Calculated properties

PBE run on monoclinic LuScSi2O7 in C2, no. 5, -0.75% axial strain in the [100] direction finished: maximum first-shell bond length around lutetium = 2.309 Å, mean strain normal to the load axis = 0.242 %
PBEsol run on orthorhombic LuVIn in Fmm2, no. 42, (010) plane strained biaxially by +0.75% finished: maximum first-shell bond length around lutetium = 3.623 Å, relative change in the (010) interplanar spacing = -0.438 %
PBEsol run on LuYO3 in P3m1, -1% uniaxial strain along [11-20] (remark: doubtful) finished: maximum first-shell bond length around lutetium = 2.217 Å
PBEsol run on LuScTaNbO8 in P2, +1.5% biaxial strain in the (010) plane finished: maximum first-shell bond length around lutetium = 2.288 Å, relative change in the (010) interplanar spacing = -1.424 %